{"formula": "InGaZnO₄ (amorphous, low density, 5.24 g/cm³)", "case": "O atom (bonded to 2 In and 2 Zn; 3.10 Å from the defect) at interstitial H (charge -1; as H on metal; nearest metals In at 1.8 Å, In at 1.9 Å, Zn at 2.8 Å, Zn at 3.0 Å and Zn at 3.3 Å)", "xc": "r²SCAN", "remark": "such values missed their lab check; a learned potential made the glass; usually not the lowest form at this charge; includes a lasting rearrangement of the glass", "quadrupole coupling C_Q of ¹⁷O [MHz]": -3.12, "field-gradient asymmetry η": 0.47}